Simulation summary

DFT (PBEsol) run on Si (silicon), interstitial C atom, neutral charge state (remark: rough, as its electronic state depends on the k-points; rough, as it relaxed to another structure than r2SCAN's; that move may be an artifact of one k-point; rough, as its distortion may be an artifact of one k-point) finished: 5th shortest C–Si interatomic distance = 3.10 Å, C–Si stretching force constant for the 5th nearest Si atom = 0.5 eV/Å²
r2SCAN meta-GGA run on zinc-blende Ge0.5Si0.5, C replacing Ge, ordered structure, neutral charge state finished: C–Si distance to the 4 nearest Si neighbors = 2.02 Å, stretching force constant between carbon and each of its 4 nearest silicon atoms = 4.8 eV/Å²